First-principles data

MnFeGe2 [P4/mmm, No. 123]
functional: PBEsol
formation energy: -0.07 eV/atom

SrRu2Sn2 [I4/mmm, No. 139]
functional: HSE06
remark: doubtful: it includes the strain energy of another functional's geometry
formation energy: -0.30 eV/atom

Mg4Ag2Au4InHg [P2/m, No. 10]
functional: AM05
remark: doubtful: it includes the strain energy of another functional's geometry
formation energy: -0.37 eV/atom

CaY3Al8 [R3m, No. 160]
functional: r²SCAN
formation energy: -0.53 eV/atom

ordered In0.5Al1.5O3 [C2/m, No. 12]
functional: LDA
remark: doubtful: it includes the strain energy of another functional's geometry
formation energy: -2.91 eV/atom

LaScAl2O6 [P-3m1, No. 164]
functional: r²SCAN
formation energy: -3.42 eV/atom

ScInS3 [Cmc21]
functional: HSE06+D3(BJ)
remark: doubtful: it includes the strain energy of another functional's geometry
formation energy: -1.50 eV/atom

AgAuI4 [C2/m, No. 12]
functional: PBEsol+D3(BJ)
remark: doubtful: it includes the strain energy of another functional's geometry
formation energy: -0.36 eV/atom

BeHgZn3Se5 [Imm2, No. 44]
functional: PBEsol
formation energy: -0.56 eV/atom

Zr3Co3Zn2Hg [Ama2, No. 40], Pm configuration, 67% heteroatomic pairs
functional: MACE-MPA-0 (machine-learned potential)
formation energy: -0.25 eV/atom

LaAlC [Cmcm]
functional: PET-MAD-S 1.6 (machine-learned potential)
formation energy: -0.39 eV/atom

RbNa2Bi [Fm-3m, No. 225]
functional: r²SCAN
formation energy: -0.50 eV/atom

VRu2Ga [P42/mmc, No. 131]
functional: r²SCAN
formation energy: -0.49 eV/atom

Hf3Sn2Se7Te3 [P3m1, No. 156]
functional: rev-vdW-DF2
formation energy: -0.80 eV/atom

Ag7Ni2 [Fmmm, No. 69]
functional: PET-OMat-S (machine-learned potential)
formation energy: 0.13 eV/atom

Zn2AlPN4 [I-4]
functional: optB88-vdW
formation energy: -1.04 eV/atom

SnZn3 [Pm-3m]
functional: PBEsol
formation energy: 0.13 eV/atom

In4Al2NAs5 [P3m1]
functional: PBEsol+D3
remark: doubtful: it includes the strain energy of another functional's geometry
formation energy: -0.19 eV/atom

Bi6O8Te [R-3, No. 148]
functional: LAK
remark: doubtful: it includes the strain energy of another functional's geometry
formation energy: -1.21 eV/atom

ordered Ta0.875Nb0.125 [Pmmm, No. 47]
functional: MACE-MPA-0 (machine-learned potential)
formation energy: 0.00 eV/atom

In3SnBi [P21/m, No. 11]
functional: PBEsol
formation energy: 0.00 eV/atom

Pd9NiSn2 [P4/mmm]
functional: PET-OMat-S (machine-learned potential)
formation energy: -0.32 eV/atom

TaGeSe2 [P63/mmc, No. 194]
functional: r2SCAN+SOC
formation energy: -0.48 eV/atom

TiNbAu8 [P4/m, No. 83]
functional: r²SCAN
remark: doubtful
formation energy: -0.18 eV/atom